{"formula": "CaCu2Te2", "sg": "P-3m1", "xc": "PBEsol", "formation energy [eV per atom]": -0.61}
{"formula": "Ti6PtIn", "sg": "Pm-3", "xc": "rev-vdW-DF2", "formation energy [eV per atom]": -0.40}
{"formula": "Ni7CuIn4", "sg": "P-6m2", "xc": "r2SCAN", "formation energy [eV per atom]": -0.01}
{"formula": "TiPtAl", "sg": "P63/mmc", "xc": "r2SCAN", "formation energy [eV per atom]": -0.99}
{"formula": "GaPd6Te", "sg": "P4/mmm", "xc": "optB88-vdW", "formation energy [eV per atom]": -0.26}
{"formula": "BaPt2B2", "sg": "I4/mmm", "xc": "PBEsol", "formation energy [eV per atom]": -0.33}
{"formula": "Hf3NbN", "sg": "Pm-3m", "xc": "r2SCAN+rVV10", "formation energy [eV per atom]": -0.86}
{"formula": "tricalcium tellurate (Ca3TeO6)", "sg": "R-3", "xc": "HSE06", "formation energy [eV per atom]": -2.46}
{"formula": "Cr4BC", "sg": "I422", "xc": "LDA", "remark": "doubtful: it includes the strain energy of another functional's geometry", "formation energy [eV per atom]": -0.22}
{"formula": "La2RhAl4Ge2", "sg": "I4/mmm", "xc": "AM05", "remark": "doubtful: it includes the strain energy of another functional's geometry", "formation energy [eV per atom]": -0.75}
{"formula": "AlBN2", "sg": "P21/m", "xc": "r2SCAN+rVV10", "remark": "doubtful: it includes the strain energy of another functional's geometry", "formation energy [eV per atom]": -0.01}
{"formula": "MgZnSn", "sg": "P63/mmc", "xc": "LDA", "formation energy [eV per atom]": -0.04}
{"formula": "Sc3RuIr2In3", "sg": "P-62m", "xc": "MS-PBEl", "remark": "doubtful: it includes the strain energy of another functional's geometry", "formation energy [eV per atom]": -0.57}
{"formula": "PtTe2O6F2", "sg": "P-3", "xc": "N12", "remark": "doubtful: it includes the strain energy of another functional's geometry", "formation energy [eV per atom]": -0.86}
{"formula": "In2TeS", "sg": "Ima2", "xc": "r2SCAN", "formation energy [eV per atom]": -0.46}
{"formula": "NbNi5", "sg": "C2/m", "xc": "PET-OMat-S (machine-learned potential)", "formation energy [eV per atom]": -0.18}
{"formula": "C12H24As2Te2", "sg": "P-1", "xc": "MS-PBEl", "remark": "doubtful: it includes the strain energy of another functional's geometry", "formation energy [eV per atom]": -0.03}
{"formula": "Hf2TlC", "sg": "P63/mmc", "xc": "PET-OMat-S (machine-learned potential)", "formation energy [eV per atom]": -0.65}
{"formula": "Y3Co7Ni2", "sg": "R-3m", "xc": "SevenNet-0 (machine-learned potential)", "formation energy [eV per atom]": -0.22}
{"formula": "NaAlSe2", "sg": "I-42d", "xc": "LDA", "remark": "doubtful: it includes the strain energy of another functional's geometry", "formation energy [eV per atom]": -1.03}
{"formula": "GdPd2In3", "sg": "P6/mmm", "xc": "HSE06", "formation energy [eV per atom]": -0.69}
{"formula": "LaHfBiO6", "sg": "P312", "xc": "MACE-MPA-0 (machine-learned potential)", "formation energy [eV per atom]": -2.64}
{"formula": "Lu2ScInN", "sg": "P4/mmm", "xc": "BEEF-vdW", "formation energy [eV per atom]": -0.97}
{"formula": "TiTa2Cu", "sg": "P4mm", "xc": "HSE06", "remark": "doubtful: it includes the strain energy of another functional's geometry", "formation energy [eV per atom]": 0.10}